First-principles data

## bare Co(0001), surface Co atom (bonded to 9 Co, and to Si of the adsorbate; level with the adsorbate-free surface's top heavy atom; one of 3 alike) beside reacted SiMe3Cl (split into C2H6Si (on Co), CH3 (on Co) and Cl (on Co)), coverage 1.19 per nm²
RPBE ΔSCF on r2SCAN+rVV10 geometries results
remark: its lab check passed, but had no case like this; its calibration, in a metal, may not carry over; other products may be lower; about the mean of a spin-split line
core-level Co 2p3/2 binding energy (from the Fermi level, calibrated to one measured line): 778.24 eV